LAK on r²SCAN geometries run on a-InGaZnO4 obtained at a quenching rate of 3 K ps⁻¹, O atom (bonded to 2 In and 2 Ga at 1.85 to 2.52 Å), sample 4, generated by quenching, no defect introduced (remark: such values missed their lab check; a learned potential made the glass; the sign means little, as η is near 1) finished: C_Q(¹⁷O) = -2.02 MHz